Calculated properties

With a fit to the RPA's screening (on r²SCAN's bands), we obtain for TaO$_2$Br (tantalum dioxybromide) in P4/mmm a range-separation parameter μ of 1.19 Å⁻¹.